First-principles data

ordered K1.5Na0.5O [Pn-3m], at 4 GPa by DFT-PBEsol → theoretical E_gap 1.79 eV